DFT results

We ran DFT (LDA) on 1T-TiSe$_2$ and found that its density of states within about 0.2 eV of the Fermi level is 0.327 states/eV per atom and its mean Fermi velocity is 4.506 10⁵ m/s.
When Li3In (I4/mmm) (at 6 GPa) is calculated with DFT-PBE, the density of states within about 0.2 eV of the Fermi level is 0.349 states/eV per atom and the mean Fermi velocity is 9.162 10⁵ m/s.
When C15 MgZn2 (Fd-3m) is calculated with revPBE, the density of states within about 0.2 eV of the Fermi level is 0.236 states/eV per atom.
When Fe$_5$Co$_3$Pt$_2$ (P4/mmm, tetragonal) is calculated with DFT (LDA), the density of states within about 0.2 eV of the Fermi level is 0.920 states/eV per atom, the spin polarisation near the Fermi level is -52.79 % and the largest spin moment on one atom is 2.761 μB.
When ordered TiSi$_{0.5}$Ge$_{0.5}$ (Pmma, orthorhombic) ((010) biaxial strain, ε$_∥$ = +2%, ε$_⊥$ = 0) is calculated with SCAN, the density of states within about 0.2 eV of the Fermi level is 0.426 states/eV per atom, the energy relative to the unstrained cell is 11.27 meV/atom and the mean in-plane stress, positive in tension is 5.065 GPa.
When Sc3PbC (Pm-3m) is calculated with WC, the density of states within about 0.2 eV of the Fermi level is 0.501 states/eV per atom, the shear modulus (Hill average) is 82.28 GPa, the Young's modulus (Hill average) is 195.6 GPa, the elastic constant C11 is 228.4 GPa, the elastic constant C12 is 42.68 GPa and the elastic constant C44 is 75.89 GPa.
When WTi$_3$ (P2/m, monoclinic) is calculated with DFT (LDA), the density of states within about 0.2 eV of the Fermi level is 1.407 states/eV per atom and the mean Fermi velocity is 2.368 10⁵ m/s.
We ran DFT-PBEsol on Fe$_4$Co$_3$Ni (Cmmm, orthorhombic) (+1.5% [010] uniaxial strain) and found that its density of states within about 0.2 eV of the Fermi level is 1.013 states/eV per atom, its spin polarisation near the Fermi level is -70.08 % and its largest spin moment on one atom is 2.817 μB.
When ordered Ba$_{0.5}$Ca$_{0.5}$TaO$_3$ (P4/mmm, tetragonal) (at 3 GPa) is calculated with optB88-vdW, the density of states within about 0.2 eV of the Fermi level is 0.244 states/eV per atom.
When RuNiGe$_4$ (R$\bar{3}$m, rhombohedral) is calculated with vdW-DF-cx, the density of states within about 0.2 eV of the Fermi level is 0.485 states/eV per atom.
We ran DFT-r2SCAN on TaAl (P4/mmm) (on the lattice of VAl) and found that its density of states within about 0.2 eV of the Fermi level is 0.309 states/eV per atom.
When NbAl$_2$ (Fm$\bar{3}$m, cubic) is calculated with DFT-PBEsol (remark: doubtful), the density of states within about 0.2 eV of the Fermi level is 1.104 states/eV per atom and the mean Fermi velocity is 3.802 10⁵ m/s.
When dyscrasite (Ag$_3$Sb) (Pmm2, orthorhombic) (sheared by +1.5% between the [001] and [010] axes) is calculated with SCAN, the density of states within about 0.2 eV of the Fermi level is 0.279 states/eV per atom and the mean Fermi velocity is 9.654 10⁵ m/s.
When L10 TiGa (P4/mmm) (+1.2% biaxial strain in the (001) plane) is calculated with DFT-PBEsol, the density of states within about 0.2 eV of the Fermi level is 0.719 states/eV per atom, the mean Fermi velocity is 4.195 10⁵ m/s and the energy relative to the unstrained cell is 2.440 meV/atom.
We ran DFT-PBEsol on Na3In (I4/mmm) (at 6 GPa) and found that its density of states within about 0.2 eV of the Fermi level is 0.455 states/eV per atom and its mean Fermi velocity is 6.411 10⁵ m/s.
When Ti$_2$HfCN$_2$ (P$\bar{3}$m1, trigonal) is calculated with DFT-PBE, the density of states within about 0.2 eV of the Fermi level is 0.335 states/eV per atom, the Drude plasma energy (mean over directions) is 5.624 eV, the Drude plasma energy (in the basal plane) is 6.187 eV, the Drude plasma energy (along c) is 4.283 eV, the resistivity times mean free path, ρλ (mean over directions) is 10.06 10⁻¹⁶ Ω m² and the resistivity times mean free path, ρλ (in the basal plane) is 8.472 10⁻¹⁶ Ω m².